First-principles data

formula & symmetry & theory & shear modulus [GPa] & Young's modulus [GPa] \\
\hline
Re$_2$OsC & P$\bar{6}$m2 & r²SCAN & 272 & 672 \\
ordered KIn$_{0.5}$Ga$_{0.5}$S$_2$ & C2/c & r²SCAN & 15 & 37 \\